* MgLaCu2Ga2 [C2/m], neutral La-site vacancy (VLa), relative to the pure elements, supercell of 24 atoms: DFT-PBEsol (remark: doubtful: it relaxed to a cell whose proportions differ from the given one's by over 8%) defect formation energy 3.81 eV
* SiBi3S6 [Cmc2_1], Ga replacing Si (GaSi), site fraction 1/4: DFT-PBEsol ΔE_sub -0.58 eV